DFT results

Within r²SCAN+rVV10, La3Rh3Bi4 (I-43d) is found to have a real part of the relative permittivity at 633 nm of 4.7 and an ε2 at 633 nm of 9.5.

Cu2In2SeS3 (C2) was studied in r2SCAN, where its electron mass parallel to the b-axis equals 0.084 m_0, its electron m* at 31° relative to the c axis equals 0.085 m_0 and its effective mass of electrons at an angle of 31° to the normal of the (100) plane equals 0.094 m_0.